Simulation summary

At the r²SCAN level, RuNiCa [Imma, orthorhombic] shows a bare plasma frequency ωpl of 4.69 eV, a √⟨v_F²⟩ of 4.25 ×10⁵ m/s, an interconnect figure of merit ρλ of 10.8 ×10⁻¹⁶ Ω m², a lowest plasma frequency ωp of 3.13 eV, a ħω_p (max) of 6.31 eV and a resistivity × MFP along the best axis of 6.64 ×10⁻¹⁶ Ω m².

According to r²SCAN, CoMgY2La [P4/mmm, tetragonal] has a bare plasma frequency ωpl of 3.48 eV, a √⟨v_F²⟩ of 3.21 ×10⁵ m/s, an interconnect figure of merit ρλ of 14.9 ×10⁻¹⁶ Ω m², a lowest plasma frequency ωp of 3.36 eV, a ħω_p (max) of 3.71 eV and a resistivity × MFP along the best axis of 13.6 ×10⁻¹⁶ Ω m².

According to r²SCAN, CuPd12Hf3 [P4/mmm, tetragonal] has a bare plasma frequency ωpl of 3.44 eV, a √⟨v_F²⟩ of 4.14 ×10⁵ m/s, an interconnect figure of merit ρλ of 20.9 ×10⁻¹⁶ Ω m², a lowest plasma frequency ωp of 2.31 eV, a ħω_p (max) of 3.89 eV and a resistivity × MFP along the best axis of 17.3 ×10⁻¹⁶ Ω m².

According to r²SCAN, CuCaAs2 [Pnma, orthorhombic] has a bare plasma frequency ωpl of 3.19 eV, a √⟨v_F²⟩ of 3.93 ×10⁵ m/s, an interconnect figure of merit ρλ of 19.6 ×10⁻¹⁶ Ω m², a lowest plasma frequency ωp of 2.11 eV, a ħω_p (max) of 3.78 eV and a resistivity × MFP along the best axis of 14.2 ×10⁻¹⁶ Ω m².

At the r²SCAN level, Ni5Y2B4 [C2/m, monoclinic] shows a bare plasma frequency ωpl of 3.05 eV, a √⟨v_F²⟩ of 3.13 ×10⁵ m/s, an interconnect figure of merit ρλ of 18.1 ×10⁻¹⁶ Ω m², a lowest plasma frequency ωp of 2.53 eV, a ħω_p (max) of 3.75 eV and a resistivity × MFP along the best axis of 12.1 ×10⁻¹⁶ Ω m².

According to r2SCAN+rVV10, Ba5GeBr5 [C2/m] has a bare plasma frequency ωpl of 1.97 eV, a √⟨v_F²⟩ of 4.40 ×10⁵ m/s, an interconnect figure of merit ρλ of 57.1 ×10⁻¹⁶ Ω m², a lowest plasma frequency ωp of 1.65 eV, a ħω_p (max) of 2.27 eV and a resistivity × MFP along the best axis of 44.9 ×10⁻¹⁶ Ω m².

At the r²SCAN level, NbTiSi [P-62m, hexagonal] shows a bare plasma frequency ωpl of 2.15 eV, a √⟨v_F²⟩ of 2.31 ×10⁵ m/s, an interconnect figure of merit ρλ of 25.6 ×10⁻¹⁶ Ω m², a lowest plasma frequency ωp of 1.95 eV, a ħω_p (max) of 2.25 eV and a resistivity × MFP along the best axis of 23.2 ×10⁻¹⁶ Ω m².

According to r²SCAN, In3CuRh2La3 [P-62m, hexagonal] has a bare plasma frequency ωpl of 3.53 eV, a √⟨v_F²⟩ of 4.23 ×10⁵ m/s, an interconnect figure of merit ρλ of 17.8 ×10⁻¹⁶ Ω m², a lowest plasma frequency ωp of 2.48 eV, a ħω_p (max) of 5.00 eV and a resistivity × MFP along the best axis of 9.06 ×10⁻¹⁶ Ω m².

According to r²SCAN, SnVSc [P4/nmm, tetragonal] has a bare plasma frequency ωpl of 2.39 eV, a √⟨v_F²⟩ of 2.32 ×10⁵ m/s and an interconnect figure of merit ρλ of 20.9 ×10⁻¹⁶ Ω m².

At the r2SCAN+rVV10 level, Ni2TiS3 [P21/m] shows a bare plasma frequency ωpl of 1.82 eV, a √⟨v_F²⟩ of 2.26 ×10⁵ m/s, an interconnect figure of merit ρλ of 35.9 ×10⁻¹⁶ Ω m², a lowest plasma frequency ωp of 0.52 eV, a ħω_p (max) of 2.98 eV and a resistivity × MFP along the best axis of 13.7 ×10⁻¹⁶ Ω m².

According to r²SCAN, InPdMg2 [P4/mmm, tetragonal] has a bare plasma frequency ωpl of 7.04 eV, a √⟨v_F²⟩ of 12.2 ×10⁵ m/s, an interconnect figure of merit ρλ of 12.9 ×10⁻¹⁶ Ω m², a lowest plasma frequency ωp of 7.00 eV, a ħω_p (max) of 7.14 eV and a resistivity × MFP along the best axis of 12.6 ×10⁻¹⁶ Ω m².

According to r²SCAN, Pt5Fe4Mo [P4/mmm, tetragonal] has a bare plasma frequency ωpl of 4.82 eV, a √⟨v_F²⟩ of 4.66 ×10⁵ m/s, an interconnect figure of merit ρλ of 10.7 ×10⁻¹⁶ Ω m², a lowest plasma frequency ωp of 2.44 eV, a ħω_p (max) of 5.65 eV and a resistivity × MFP along the best axis of 7.76 ×10⁻¹⁶ Ω m².

At the r2SCAN+rVV10 level, Sr8AsN4 [C2/m, monoclinic] shows a bare plasma frequency ωpl of 1.30 eV, a √⟨v_F²⟩ of 3.77 ×10⁵ m/s, an interconnect figure of merit ρλ of 113 ×10⁻¹⁶ Ω m², a lowest plasma frequency ωp of 0.69 eV, a ħω_p (max) of 1.75 eV and a resistivity × MFP along the best axis of 60.5 ×10⁻¹⁶ Ω m².

At the r2SCAN+rVV10 level, La4SiBi2 [I-42d, tetragonal] shows a bare plasma frequency ωpl of 1.38 eV, a √⟨v_F²⟩ of 1.88 ×10⁵ m/s, an interconnect figure of merit ρλ of 53.9 ×10⁻¹⁶ Ω m², a lowest plasma frequency ωp of 1.35 eV, a ħω_p (max) of 1.40 eV and a resistivity × MFP along the best axis of 50.8 ×10⁻¹⁶ Ω m².

According to r²SCAN, Pt5Pd2Mn [I4/mmm, tetragonal] has a bare plasma frequency ωpl of 5.37 eV, a √⟨v_F²⟩ of 4.22 ×10⁵ m/s, an interconnect figure of merit ρλ of 8.68 ×10⁻¹⁶ Ω m², a lowest plasma frequency ωp of 4.37 eV, a ħω_p (max) of 5.81 eV and a resistivity × MFP along the best axis of 7.58 ×10⁻¹⁶ Ω m².

At the r²SCAN level, Sc6Ni2Sn [Immm] shows a bare plasma frequency ωpl of 1.11 eV, a √⟨v_F²⟩ of 1.59 ×10⁵ m/s, an interconnect figure of merit ρλ of 70.3 ×10⁻¹⁶ Ω m², a lowest plasma frequency ωp of 1.08 eV, a ħω_p (max) of 1.14 eV and a resistivity × MFP along the best axis of 63.3 ×10⁻¹⁶ Ω m².

According to r²SCAN, Sn2Mg3Sr [C2/m, monoclinic] has a bare plasma frequency ωpl of 2.12 eV, a √⟨v_F²⟩ of 3.70 ×10⁵ m/s, an interconnect figure of merit ρλ of 47.3 ×10⁻¹⁶ Ω m², a lowest plasma frequency ωp of 1.51 eV, a ħω_p (max) of 2.69 eV and a resistivity × MFP along the best axis of 32.0 ×10⁻¹⁶ Ω m².

According to r²SCAN, hexagonal Co3N has a bare plasma frequency ωpl of 1.43 eV, a √⟨v_F²⟩ of 1.36 ×10⁵ m/s, an interconnect figure of merit ρλ of 39.5 ×10⁻¹⁶ Ω m², a lowest plasma frequency ωp of 0.94 eV, a ħω_p (max) of 1.61 eV and a resistivity × MFP along the best axis of 32.2 ×10⁻¹⁶ Ω m².

According to r²SCAN, SrAg4As2 [P42/mnm] has a bare plasma frequency ωpl of 2.64 eV, a √⟨v_F²⟩ of 6.02 ×10⁵ m/s, an interconnect figure of merit ρλ of 44.3 ×10⁻¹⁶ Ω m², a lowest plasma frequency ωp of 2.13 eV, a ħω_p (max) of 3.44 eV and a resistivity × MFP along the best axis of 26.7 ×10⁻¹⁶ Ω m².

At the r²SCAN level, CuHoP2 [P4/nmm, tetragonal] shows a bare plasma frequency ωpl of 5.34 eV, a √⟨v_F²⟩ of 10.1 ×10⁵ m/s, an interconnect figure of merit ρλ of 19.1 ×10⁻¹⁶ Ω m², a lowest plasma frequency ωp of 1.25 eV, a ħω_p (max) of 6.48 eV and a resistivity × MFP along the best axis of 13.0 ×10⁻¹⁶ Ω m².

At the r²SCAN level, SnAu2Ag9 [P4/mmm, tetragonal] shows a bare plasma frequency ωpl of 6.92 eV, a √⟨v_F²⟩ of 10.8 ×10⁵ m/s, an interconnect figure of merit ρλ of 11.7 ×10⁻¹⁶ Ω m², a lowest plasma frequency ωp of 6.65 eV, a ħω_p (max) of 7.05 eV and a resistivity × MFP along the best axis of 11.0 ×10⁻¹⁶ Ω m².

According to r2SCAN+U, Ni3Sb(PO4)4 [Pm] has a bare plasma frequency ωpl of 0.30 eV, a √⟨v_F²⟩ of 0.90 ×10⁵ m/s, an interconnect figure of merit ρλ of 571 ×10⁻¹⁶ Ω m², a lowest plasma frequency ωp of 0.04 eV, a ħω_p (max) of 0.38 eV and a resistivity × MFP along the best axis of 335 ×10⁻¹⁶ Ω m².

According to r²SCAN, Co4TiSc [F-43m, cubic] has a bare plasma frequency ωpl of 3.71 eV, a √⟨v_F²⟩ of 2.78 ×10⁵ m/s, an interconnect figure of merit ρλ of 11.3 ×10⁻¹⁶ Ω m² and a degree of spin polarization of the current of 39 %.

At the r²SCAN level, Al2ZnMg8 [Immm, orthorhombic] shows a bare plasma frequency ωpl of 5.70 eV, a √⟨v_F²⟩ of 8.61 ×10⁵ m/s, an interconnect figure of merit ρλ of 13.8 ×10⁻¹⁶ Ω m², a lowest plasma frequency ωp of 5.50 eV, a ħω_p (max) of 5.93 eV and a resistivity × MFP along the best axis of 13.4 ×10⁻¹⁶ Ω m².